Computed values

[vdW-DF-cx] Sc2InGaO6 (space group R3): enthalpy of formation = -2.88 eV/atom
[GGA-PBE] Si3As4 (space group P63/m): enthalpy of formation = 0.21 eV/atom
[GGA-PBE] In3GaP2As2 (space group P3m1): enthalpy of formation = -0.26 eV/atom
[SevenNet-l3i5 (machine-learned potential)] In3B5N8 (space group P3m1) (remark: doubtful: it includes the strain energy of another functional's geometry): enthalpy of formation = 0.19 eV/atom
[MACE-MPA-0 (machine-learned potential)] In6GeS (space group P-6m2): enthalpy of formation = 0.06 eV/atom
[rSCAN] TaNb (space group Pm-3m) (remark: doubtful: it includes the strain energy of another functional's geometry): enthalpy of formation = 0.01 eV/atom
[GGA-PBE] Sn3SiO8 (space group P3m1) (remark: doubtful): enthalpy of formation = -1.54 eV/atom
[PET-OMAD-S (machine-learned potential)] PtCu3Sn4 (space group P2/m): enthalpy of formation = -0.20 eV/atom
[SevenNet-l3i5 (machine-learned potential)] Sc2CF2 (space group P-3m1): enthalpy of formation = -2.44 eV/atom
[GGA-PBE] rhombohedral barium metatitanate (space group R3m): enthalpy of formation = -3.11 eV/atom [experiment: BaTiO3 (tetragonal, P4mm): formation enthalpy = -1641 kJ/mol, or -3.402 eV/atom]
[GGA-PBEsol] PbSi5C3Ge3 (space group P3m1): enthalpy of formation = 0.14 eV/atom
[r²SCAN] TiNbN2 (space group I4_1/amd) (remark: doubtful: it includes the strain energy of another functional's geometry): enthalpy of formation = -1.47 eV/atom
[PET-OMat-S (machine-learned potential)] WNi (space group R-3m): enthalpy of formation = 0.25 eV/atom
[LDA] FeZnO2 (space group P-6m2) (remark: not the ground state): enthalpy of formation = -1.22 eV/atom
[GGA-PBEsol] cubic lanthanum aluminium oxide (space group Pm-3m): enthalpy of formation = -3.45 eV/atom [experiment: LaAlO3 (R-3c): formation enthalpy = -3.7185 eV/atom (298 K)]
[MACE-MPA-0 (machine-learned potential)] TiZr3O8 (space group P2/m): enthalpy of formation = -3.38 eV/atom
[MACE-MPA-0 (machine-learned potential)] K6CO (space group P-6m2): enthalpy of formation = 0.32 eV/atom
[r²SCAN] lithium bismuthate (space group R-3c): enthalpy of formation = -1.31 eV/atom
[r²SCAN] PdRu3Ge2Si2 (space group Pm): enthalpy of formation = -0.46 eV/atom
[LDA] WCo2Al (space group P4/mmm): enthalpy of formation = -0.38 eV/atom
[LAK] HfZr3N4 (space group C2/m) (remark: doubtful: it includes the strain energy of another functional's geometry): enthalpy of formation = -1.83 eV/atom
[PBE+U] BaMn3SnO9 (space group P-6c2): enthalpy of formation = -1.90 eV/atom
[PBE+rVV10L] Cd6S5Se (space group P3m1) (remark: doubtful: it includes the strain energy of another functional's geometry): enthalpy of formation = -0.64 eV/atom
[MACE-MPA-0 (machine-learned potential)] lithium gallium disulfide (space group P3m1): enthalpy of formation = -0.92 eV/atom
[SevenNet-0 (machine-learned potential)] VNiGe2Si2 (space group F222): enthalpy of formation = -0.07 eV/atom
[PBE+U] RbMn3NbO9 (space group Pmn2_1): enthalpy of formation = -2.10 eV/atom
[GGA-PBE] G-phase Ta6Fe16Si7 (space group Fm-3m): enthalpy of formation = -0.47 eV/atom
[PET-OMat-S (machine-learned potential)] Li2BaSi4 (space group Ima2): enthalpy of formation = -0.19 eV/atom
[PET-MAD-S 1.6 (machine-learned potential)] germanium carbide (space group P6_3/mmc), initialized in the P63/mmc phase (remark: doubtful: it includes the strain energy of another functional's geometry): enthalpy of formation = 0.78 eV/atom
[SevenNet-0 (machine-learned potential)] AuPb2Ga2 (space group Aea2): enthalpy of formation = -0.07 eV/atom
[r²SCAN] BiAlO3 (space group R32): enthalpy of formation = -2.01 eV/atom
[vdW-DF-cx] Si3CGe2 (space group Cm): enthalpy of formation = 0.28 eV/atom